First-principles data

[r²SCAN+rVV10] B1 yttrium monosulfide(001) surface, thickness t = 13.8 Å (remark: doubtful: it includes the strain energy of another functional's geometry): γ_surf = 0.8 J/m2
[LDA] manganese ditelluride, thin (001)-oriented layer, approximately 8 Å thick: work function Φ = 5.2 eV